First-principles data

DFT-r2SCAN predicts that an interstitial hydrogen atom (H_i) in orthorhombic Ba6Mg19Al4 (Immm) has a binding energy of an extra hydrogen atom to the host lattice of 1.02 eV, a lattice volume expansion due to a single hydrogen interstitial of -8.8 Å³ and a difference in total cell magnetic moment (with minus without one interstitial H atom) of -0.94 Bohr magnetons.
r²SCAN+rVV10 predicts that tetragonal KAl3Ge (P4/nmm) has a shear elastic modulus of 21 GPa and a modulus of elasticity of 54 GPa.
DFT-r2SCAN gives the (3 1 0) face of A15 Zr3Sn a γ_surf of 1.6 J/m^2.
r²SCAN+U+rVV10 predicts that the (0001) face of hexagonal Bi2W3O12 (P63) has a γ_surf of 0.6 J/m^2.